First-principles data

Y3N2 in R-3m / r²SCAN+rVV10 / dω/dP of the highest-frequency phonon 6.1 cm-1/GPa / mode gamma of the highest-energy phonon 1.40 / minimum of −∂ln ωi/∂ln V over modes with ωi ≥ 50 cm-1 1.1